Compound	Symmetry	System	Method	Remark	Result
orthorhombic Ga₅N₃Se₃	Pmm2	-	OFR2	-	density of electronic states g(E) within roughly 0.4 eV on either side of the Fermi level 0.067 states/eV per atom
hexagonal Mg₁₄GaSn	P6̄m2	neutral magnesium self-interstitial (Mgᵢ), supercell size: 32 atoms	r2SCAN meta-GGA	-	density of electronic states g(E) within roughly 0.4 eV on either side of the Fermi level 0.372 states/eV per atom
tetragonal Sc₂MnRh₅B₂	P4/mbm	vanadium atom occupying a manganese lattice site, sublattice concentration 1/4	r2SCAN+rVV10	not the ground state	density of electronic states g(E) within roughly 0.4 eV on either side of the Fermi level 0.331 states/eV per atom; spin polarization ratio near the Fermi energy 27.47 %; total spin moment ms of the cell 13.62 Bohr magnetons; largest local magnetic moment (spin contribution) 4.060 Bohr magnetons
MgZr2Ir3	P4/mmm	-	optB88-vdW	-	density of electronic states g(E) within roughly 0.4 eV on either side of the Fermi level 0.529 states/eV per atom